With r2SCAN, we obtain for the holmium iron carbide Ho₂Fe₁₇C₃ in R3̄m, no. 166 a mean Bader atomic volume of holmium of 14.9 Å3, a mean Bader atomic volume of iron of 12.4 Å3 and a mean Bader atomic volume of carbon of 10.6 Å3.

With r2SCAN, we obtain for TiV4W5 in P4/mmm a CIELAB lightness L* of 79, a CIELAB a* of 0.00, a b* of 2 and a chroma in the CIE L*a*b* colour space of 2.

With r2SCAN, we obtain for NiSrPN in P4/nmm, no. 129 a CIELAB lightness L* of 54, a CIELAB a* of -5, a b* of -6 and a chroma in the CIE L*a*b* colour space of 8.

With r2SCAN, we obtain for the tungsten chromium silicide WCrSi₂ in P4mm, no. 99 a volume per atom of 12.8 Å³ per atom.

With r2SCAN, we obtain for intermetallic Ca₄Zn₃In in I4/mmm, no. 139 a shear modulus G of 23.2 GPa, a Young's modulus (Y) of 57.5 GPa, a Poisson's ratio ν of 0.24, a D_calc of 3.84 g cm⁻³, an inverse volume compressibility of 36.8 GPa and an A^U of 1.5.

Calculations on C24H36F3NO2 in P1 with r2SCAN+rVV10 yield a nearest-neighbour H–O distance of 0.97 Å, a nearest-neighbour C–H distance of 1.08 Å, a nearest-neighbour C–F distance of 1.35 Å, a minimum C–C interatomic distance of 1.39 Å, a nearest-neighbour C–O distance of 1.42 Å and a nearest-neighbour C–N distance of 1.44 Å.

With r2SCAN+rVV10, we obtain for VSbO₂F₆ in P1̄, no. 2 a magnitude of the Sb quadrupole coupling constant of 107 MHz and a highest Sb NQR frequency of 31.2 MHz.

Calculations on the cesium bismuth cadmium telluride CsBiCdTe₃ in Cmcm, no. 63 with r2SCAN+rVV10 yield a volume per atom of 37.6 Å³ per atom.

Calculations on A15 V₃As with r2SCAN yield a Re ε_r at 633 nm wavelength of 3.5 and an imaginary dielectric function ε_2(633 nm) of 40.

With r2SCAN+U, we obtain for the nickel tin tantalum oxide NiSnTaO₆ in P4₂nm, no. 102 an effective density of states at the valence band edge at 300 K of 1.1e+20 per cm³, a spacing between the uppermost valence band and the next one of like spin of 0.00 eV and an energy separation between the spin-up and spin-down valence-band maxima of 0.27 eV.

Calculations on BaTeSe in Imm2, no. 44 with r2SCAN+rVV10 yield a Ba-5d N(E_F) per eV per Ba atom of 0.020, a Te-5s N(E_F) per eV per Te atom of 0.009, a Te-5p N(E_F) per eV per Te atom of 0.37 and a Se-4p N(E_F) per eV per Se atom of 0.16.

With r2SCAN, we obtain for intermetallic ZrV₂Mo in Immm, no. 71 a volume per atom of 16.7 Å³ per atom.